- V_O in low-density a-InGaZnO4 (5.24 g/cm³): DD-PBE0 (remark: a learned potential made the glass; not checked against measurements) site-to-site standard deviation of the +2/0 thermodynamic transition level 0.35 eV, σ of ε(+2/0) over sites, after any downhill hop at each charge 0.21 eV, standard deviation over sites of the +2/0 transition level, both charges at one site 0.36 eV